Crystal & Space group & Case & Functional & Nearest-neighbour Mo–N distance, charge state -4 [angstrom] & Magnitude of the Mo displacement from its lattice site for defect charge -4 [angstrom] \\
\hline
Si$_2$CN$_4$ & #41 & carbon-site molybdenum (Mo$_\text{C}$) & r²SCAN & 1.80 & 1.56 \\